Simulation summary

formula & space group & system & method & remark & result \\
\hline
InGaAl2N4 & P-42m, no. 111 & - & PBEsol & - & compression modulus 179 GPa \\
Rb5Cl3Br2 & Immm & -0.5% biaxial strain in the (001) plane & optB88-vdW & doubtful & m$_{h}$* (harmonic average over directions) 1.886 m_e \\
AgCuV2O6 & No. 63 & - & PBE+U & - & largest on-site spin moment 0.660 Bohr magnetons \\
Ru$_{3}$Cu & Pmm2 & constrained to the Ru$_{3}$Pt lattice & LDA & - & density of states within about 0.2 eV of the Fermi energy 1.358 states/eV per atom; Fermi-surface average of v$_{F}$ 2.589 10⁵ m/s \\
YZnGaO$_{4}$ & R3m & (10-10) biaxial strain, ε = +0.8% & PBEsol & - & elastic strain energy 0.874 meV atom⁻¹; mean in-plane normal stress in the tension-positive convention 1.918 GPa \\
Sn$_{3}$GeO$_{8}$ & Pmmm & sheared by +1.5% between the [001] and [010] axes & mBJ & - & theoretical bandgap 2.0 eV \\
SnZnSe$_{2}$ & - & two-dimensional (2D) nanosheet & HSE06@PBE & - & theoretical bandgap 2.1 eV \\
MgPbSn & Fmmm & constrained to the AgPbSn lattice & r²SCAN & - & average nearest-neighbor distance ⟨d$_{NN}$⟩ 3.020 angstrom; average distance from the Mg site to its 10 nearest neighbors 3.046 angstrom \\